Simulation summary

FeRh2Ir5 in I4/mmm by DFT-r2SCAN -> formation energy per atom -0.1 eV/atom